Computed values

When Li5ScPd6 (space group Cmmm) is calculated with DFT-r2SCAN, the ρλ along the worst axis is 17.6 ×10⁻¹⁶ Ω m². When tetragonal CuPdRhNb (space group I$\bar{4}$m2) is calculated with DFT-r2SCAN, the reflectance at a wavelength of 450 nm is 56 %, the reflectance at a wavelength of 550 nm is 57 %, the reflectance at a wavelength of 633 nm is 59 % and the reflectance at a wavelength of 650 nm is 59 %. When orthorhombic Mg$_6$LaSr$_5$ (space group Immm) is calculated with DFT-r2SCAN, the average volume per atom is 36 Å^3/atom. We ran DFT-HSE06 on orthorhombic UAgErS$_4$ (space group Imma) (remark: 4f levels left out) and found that its calculated VBM–CBM gap is 2.0 eV. When monoclinic CuCo$_3$La$_6$ (space group P2$_1$/m) is calculated with DFT-r2SCAN, the La 5d electron count per atom (filled states) is 2.3, the E$_F$-referenced center of mass of the occupied La 5d partial DOS is -1.64 eV, the La 4f electron count per atom (filled states) is 0.2, the E$_F$-referenced center of mass of the occupied La 4f partial DOS is -1.36 eV, the Co 3d electron count per atom (filled states) is 8.0 and the E$_F$-referenced center of mass of the occupied Co 3d partial DOS is -1.53 eV. We ran DFT-r2SCAN on monoclinic PtNi$_6$Co$_3$ (space group P2$_1$/m) and found that its shortest Co–Co distance is 2.40 Å, its Co–Ni nearest-neighbor distance is 2.41 Å, its shortest Ni–Ni distance is 2.42 Å and its Ni–Pt nearest-neighbor distance is 2.49 Å. We ran DFT-r2SCAN on C15 Co$_2$Nb (space group Fd$\bar{3}$m) and found that its shortest Co–Co distance is 2.40 Å and its Nb–Co nearest-neighbor distance is 2.81 Å. We ran r²SCAN+U on triclinic Ta$_2$Fe$_2$LaSr$_3$O$_{12}$ (space group P1) and found that its ΔE to next VB (same spin) is 1.16 eV. We ran DFT-r2SCAN on tetragonal Pd$_5$La$_2$Ge (space group I4mm) and found that its La 5d contribution to N(E$_F$) in states per eV per La atom is 0.066, its La 4f contribution to N(E$_F$) in states per eV per La atom is 0.016, its Pd 4d contribution to N(E$_F$) in states per eV per Pd atom is 0.078, its Ge 4s contribution to N(E$_F$) in states per eV per Ge atom is 0.029 and its Ge 4p contribution to N(E$_F$) in states per eV per Ge atom is 0.36. We ran DFT-HSE06 on orthorhombic MnCo$_2$O$_6$ (space group Cmce) and found that its max abs(m) in Mn atomic spheres is 2.65 Bohr magnetons and its max abs(m) in Co atomic spheres is 1.07 Bohr magnetons. When monoclinic AgCu$_3$ (space group C2/m) is calculated with DFT-r2SCAN, the Cu 3d electron count per atom (filled states) is 9.8, the E$_F$-referenced center of mass of the occupied Cu 3d partial DOS is -2.79 eV, the Ag 4d electron count per atom (filled states) is 9.8 and the E$_F$-referenced center of mass of the occupied Ag 4d partial DOS is -5.31 eV. We ran DFT-r2SCAN on tetragonal AlPd$_5$Nb (space group P4/mmm) and found that its magnetic moment per atom is 0.0 Bohr magnetons per atom.